DFT results

## monoclinic WV3O8 (space group P2/m)
SCAN results
net spin moment: 0.35 Bohr magnetons per atom

## PbZn4Se5 (space group I4/mmm)
optPBE-vdW results
ΔH_f: -0.39 eV per atom

## orthorhombic Ta2NbW5 (space group Fmm2)
PBEsol+DMFT results
max. long-lived d moment (PM state): 0.069 μ_B
largest unscreened (instantaneous) d-shell local moment: 1.700 μ_B
QP mass enhancement: 1.007

## LuCrB4 (space group Cmmm), on the lattice of ScCrB4
PBEsol results
density of states within about 0.4 eV of the Fermi energy: 0.237 states/eV per atom